Simulation summary

The (0 0 1) surface of orthorhombic antiperovskite Ca3NAs (10.0 Å thick film) was studied in GGA-PBE, where its E_vac − E_CBM equals 0.50 eV.